{"compound": "amorphous HfO2 film surface with an areal OH density of 6.7/nm²", "system": "full inhibitor layer of FC6H4NH2 (bound by FC6H4NH2 + OH* → C6H5NF* + H2O), 1.19 nm² cell, 3.3 molecules per nm²", "method": "optB88-vdW//r2SCAN+rVV10", "remark": "r2SCAN+rVV10 missed its lab check on layers' densities and losses; one patch of a glass that a learned potential made", "total reaction energy of the layer divided by its number of molecules [eV]": 0.05}
{"compound": "W (110), bare", "system": "reaction Mo(cht)(CO)3 → C10H7MoO3* + H* (by C-H scission; Mo(cht)(CO)3 = tricarbonyl(cycloheptatriene)molybdenum) at a full inhibitor layer of ethanol (bound by EtOH → C2H5O* + ½ H2; 6.7 per nm²), 1.48 nm² cell", "method": "r2SCAN+rVV10", "remark": "an unconfirmed saddle; the inhibitors move aside, over an unknown barrier", "qB(reacting C, TS) from Bader charge analysis [e]": -0.06, "qB(reacting H, TS) from Bader charge analysis [e]": -0.20}
{"compound": "methylated amorphous SiO2 with 2.8 Si-CH3/nm² and 1.4 OH/nm² (model of SiOCH)", "system": "reaction O-H* + Mn(iPr-amd)2 → O-Mn(iPr-amd)* + HiPr-amd (Mn(iPr-amd)2 = bis(N,N'-diisopropylacetamidinato)manganese) at a full inhibitor layer of (dimethylamino)trimethylsilane (bound by SiMe3(NMe2) + H* → SiC3H9* + C2H7N; 0.7 per nm²), 1.45 nm² cell, gas at 10 Pa", "method": "transition-state theory on HSE06-D3(BJ)//r2SCAN+rVV10", "remark": "not checked against measurements; from a constrained structure, not a true saddle; one patch of a glass that a learned potential made; the product can fall back, so it assumes a further step that takes 1 s; the slab may have a lower form; with estimated vibrations", "log10 of the net rate per site in s⁻¹ at 150 °C, ignoring competing reactions": 0.8, "log10 of the net rate per site in s⁻¹ at 250 °C, ignoring competing reactions": 0.1, "log10 of the net rate per site in s⁻¹ at 350 °C, ignoring competing reactions": -0.8}
{"compound": "Ru (0001), bare", "system": "reaction [C4H6O2]H* + RuO4 → [C4H6O2]ORuO2(OH)* at a full inhibitor layer of butanoic acid (bound by nPrCOOH → C4H7O2* + ½ H2; 6.3 per nm²), 1.57 nm² cell", "method": "rev-vdW-DF2//r2SCAN+rVV10", "remark": "not checked against measurements", "reaction energy to the adsorbed products, relative to the separated reactants [eV]": -1.30}
{"compound": "clean TiN(100) surface", "system": "Mo(CO)6 adsorbed on a full inhibitor layer of bis(dimethylamino)dimethylsilane (bound by SiMe2(NMe2)2 → SiC4H12N* + C2H6N*; 1.1 per nm²), 1.78 nm² cell, gas at 10 Pa", "method": "transition-state theory on optB88-vdW//r2SCAN+rVV10", "remark": "not checked against measurements; with estimated vibrations", "log10 of the equilibrium fractional coverage by the intact molecule at 250 °C, ignoring reactions": -8.6}
{"compound": "Cu (111), bare", "system": "reaction CoCp(CO)2 → Co(C5H5)(CO)* + CO* (CoCp(CO)2 = dicarbonyl(cyclopentadienyl)cobalt), 0.88 nm² cell, gas at 10 Pa", "method": "transition-state theory on rev-vdW-DF2//r2SCAN+rVV10", "remark": "this method missed its lab check on sticking probabilities; a structure isn't fully relaxed; the product can fall back, so it assumes a further step that takes 1 s", "log10 of the net rate per site in s⁻¹ at 150 °C, ignoring competing reactions": -0.9, "log10 of the net rate per site in s⁻¹ at 250 °C, ignoring competing reactions": -3.3, "log10 of the net rate per site in s⁻¹ at 350 °C, ignoring competing reactions": -4.9, "log10 of the net rate per site in s⁻¹ at 450 °C, ignoring competing reactions": -6.0}